Simulation summary

At the DFT (PBEsol) level, HfMnRhFe in #216 shows a density of states within about 0.4 eV of the Fermi level of 0.848 states/eV per atom, a spin polarisation near the Fermi level of 33.17 % and a largest spin moment on one atom of 3.127 μB.